Calculated properties

## gas-phase ligand exchange between TaH2Br3 and AlH3 to form TaH3Br2 and AlH2Br
PW6B95-D3(BJ)//ωB97X-D3(BJ) results
remark: not checked against measurements
transition-state enthalpy at 298 K (relative to the separated reactants, singlet path, step 1 of 2): -120.8 kJ/mol

## homogeneous gas reaction of Ir(CH2CHCH2)(CO)2 with N2O yielding IrO(CH2CHCH2)(CO)2 and N2 by transfer of an oxygen atom
CCSD(T)//ωB97X-D3(BJ) results
remark: the same calculation in ωB97M-V missed its lab check on activation energies; a far lower saddle may exist; its basis overbinds saddles with such heavy atoms, so the barrier is probably too low
transition-state enthalpy at 298 K (relative to the separated reactants, singlet path, step 1 of 2): 161.1 kJ/mol

## bimolecular gas-phase addition step HCOOH + WO2Cl2 → WO(HCOO)(OH)Cl2
CCSD(T)//ωB97X-D3(BJ) results
remark: not checked against measurements; part of the path wasn't followed, so the barrier may be higher; its basis overbinds saddles with such heavy atoms, so the barrier is probably too low
transition-state enthalpy at 298 K (relative to the separated reactants, singlet path, step 1 of 2): -23.7 kJ/mol

## gas-phase reaction between NiCl2 and SiF2 yielding the insertion product Ni(SiClF2)Cl
CCSD(T)//ωB97X-D3(BJ) results
remark: the same calculation in ωB97M-V missed its lab check on activation energies; its basis overbinds saddles with such heavy atoms, so the barrier is probably too low
transition-state enthalpy at 298 K (relative to the separated reactants, triplet path, step 2 of 2): -86.7 kJ/mol